DFT results

| Compound | Space group | System | Theory | Result |
|---|---|---|---|---|
| Ca3Ga2O5Cl2 | I4/mmm, No. 139 | - | r2SCAN+rVV10 | theoretical minimum vertical band gap 4.059 eV |
| CoFe | Pmm2, No. 25 | -3% biaxial strain in the (001) plane, other dimensions held | MEAM (force field) | strain energy E_s 34.86 meV per atom; mean biaxial stress (tension positive) -17.64 GPa |